Computed values

[DFT-LDA] silver lithium chloride (AgLiCl2) (space group R-3m), (10-10) slab, 5.4-Å-thick slab: EA = 3.98 eV
[DFT (PBE)] ordered GeS0.2Te0.8(010) (space group Cm), 8.1-Å-thick slab: EA = 3.99 eV